Calculated properties

Task: estimate the HISS result for Y on Hf's site in monoclinic HfO2 [P21/c] (net spin 2 μB at charge +1 and 1 μB at charge 0) (remark: the same atoms are lower as another defect; the host itself traps this carrier about as well; this method missed its lab check).
Answer: (+1/0) donor level above the valence band 0.77 eV and (+1/0) donor level below the conduction band 5.81 eV

Task: estimate the DD-RSH-CAM result for substitutional gold on the carbon site (Au_C) in 4H-CSi (site 2b, first coordination shell 4 × Si, average site–Si distance 1.88 Å) (remark: spin-orbit coupling matters here, and is left out; less sure for a partly filled d or f shell).
Answer: (+3/+2) triple donor level above the valence band 1.25 eV, (+3/+2) triple donor level below the conduction band 2.08 eV, (+2/+1) double donor level above the valence band 1.75 eV, (+2/+1) double donor level below the conduction band 1.59 eV, (+1/0) donor level above the valence band 2.43 eV and (+1/0) donor level below the conduction band 0.91 eV